Q: What does PBE0-D3(BJ) give for the gas-phase reaction Cu(P(CH3)3)(acac) → Cu(acac) + P(CH3)3 (acac: acetylacetonate) (remark: not checked against measurements)?
A: The reaction enthalpy ΔrH at T = 298 K is 177.7 kJ mol⁻¹ and the ΔS_reaction (T = 298 K, P = 1 bar) is 146 J/(mol K).

Task: estimate the ωB97M(2)//PBE0-D3(BJ) result for the gas-phase reaction HfBr4 + HF → HfFBr3 + HBr.
Answer: reaction enthalpy ΔHr at T = 298 K -17.4 kJ mol⁻¹

Q: What does r2SCAN-D4//PBE0-D3(BJ) give for the gas-phase reaction Al(CH3CH(CH2)CH3)2(dmap) → AlH(CH3CH(CH2)CH3)(dmap) + CH3C(CH2)CH3 (dmap: 1-dimethylamino-2-propoxide) (remark: the same calculation in ωB97M-V missed its lab check)?
A: The reaction enthalpy ΔrH at T = 298 K is 102.7 kJ mol⁻¹.

Q: What does r2SCAN-D4//PBE0-D3(BJ) give for the gas-phase reaction Cd(OtBu)2 → Cd(OH)(OtBu) + Me2C=CH2 (remark: not checked against measurements)?
A: The reaction enthalpy ΔHr at T = 298 K is 66.8 kJ mol⁻¹.

Q: What does r2SCAN-D4//PBE0-D3(BJ) give for the gas-phase reaction Al(acac)I2 → Al(acac)I + I (acac: acetylacetonate) (remark: not checked against measurements)?
A: The reaction enthalpy ΔrH at T = 298 K is 352.0 kJ mol⁻¹.

Q: What does RPBE//PBE0-D3(BJ) give for the gas-phase reaction Ru(C2H5)Cp(CO)2 → Ru(C2H5)Cp(CO) + CO (remark: the same calculation in ωB97M-V missed its lab check)?
A: The reaction enthalpy ΔrH at T = 298 K is 146.0 kJ mol⁻¹.

Task: estimate the r2SCAN-D4//PBE0-D3(BJ) result for the gas-phase reaction Ni(dmap)2 → Ni(CH3NCH2CH(CH3)O)(dmap) + CH3 (dmap: 1-dimethylamino-2-propoxide) (remark: not checked against measurements; a ground state's spin is unsure).
Answer: reaction enthalpy ΔrH at T = 298 K 228.2 kJ mol⁻¹

Task: estimate the ωB97M(2)//PBE0-D3(BJ) result for the gas-phase reaction Co(iPr-dad)2 → Co(iPr-dad) + iPr-dad (iPr-dad: 1,4-diisopropyl-1,4-diazabutadiene) (remark: not checked against measurements; a ground state's spin is unsure).
Answer: reaction enthalpy ΔrH at T = 298 K 297.1 kJ mol⁻¹

Task: estimate the ωB97M-V//PBE0-D3(BJ) result for the gas-phase reaction SiH3(NiPr2) → SiH(NiPr2) + H2.
Answer: reaction enthalpy ΔHr at T = 298 K 145.2 kJ mol⁻¹, free energy change ΔG for the reaction at 298 K, 1 bar 114 kJ mol⁻¹, free energy change ΔG for the reaction at 500 K, 1 bar 91 kJ mol⁻¹ and free energy change ΔG for the reaction at 700 K, 1 bar 67 kJ mol⁻¹

Q: What does ωB97M(2)//PBE0-D3(BJ) give for the gas-phase reaction CH3C(O)CHCCH2 → CH2CCHCO + CH3 (remark: not checked against measurements)?
A: The reaction enthalpy ΔrH at T = 298 K is 363.0 kJ mol⁻¹.

Task: estimate the ωB97M-V//PBE0-D3(BJ) result for the gas-phase reaction NiF2 + NH3 → NiF(NH2) + HF (remark: not checked against measurements).
Answer: reaction enthalpy ΔHr at T = 298 K 36.6 kJ mol⁻¹, free energy change ΔG for the reaction at 298 K, 1 bar 35 kJ mol⁻¹, free energy change ΔG for the reaction at 500 K, 1 bar 33 kJ mol⁻¹ and free energy change ΔG for the reaction at 700 K, 1 bar 31 kJ mol⁻¹

Task: estimate the CCSD(T)//ωB97X-D3(BJ) result for the gas-phase insertion MoCl4 + SiCl2 → Mo(SiCl3)Cl3 (remark: the same calculation in ωB97M-V missed its lab check on transition metals' reaction enthalpies).
Answer: enthalpy change of the reaction at 298 K -165.4 kJ mol⁻¹

Q: What does ωB97M-V//PBE0-D3(BJ) give for the gas-phase reaction SiI3OCH(CH2N(CH3)2)(CH3) → SiI3OCH(CH2NCH3)(CH3) + CH3 (remark: not checked against measurements; a species has a lower, rearranged form)?
A: The reaction enthalpy ΔrH at T = 298 K is 311.6 kJ mol⁻¹.

Q: What does r2SCAN-D4//PBE0-D3(BJ) give for the gas-phase reaction MoCl4(NCMe)2 + NH3 → MoCl3(NH2)(NCMe)2 + HCl (NCMe: acetonitrile) (remark: not checked against measurements)?
A: The reaction enthalpy ΔHr at T = 298 K is 48.0 kJ mol⁻¹.

Task: estimate the PBE0-D3(BJ)//ωB97X-D3(BJ) result for the gas-phase ligand exchange Pt(MeCp)(CH3)3 + AlH(CH3)2 → PtH(MeCp)(CH3)2 + Al(CH3)3 (remark: not checked against measurements).
Answer: enthalpy change of the reaction at 298 K -58.9 kJ mol⁻¹

Q: What does PW6B95-D3(BJ)//ωB97X-D3(BJ) give for the gas-phase protolysis ZnCl2 + HI → ZnClI + HCl?
A: The enthalpy change of the reaction at 298 K is -25.2 kJ mol⁻¹.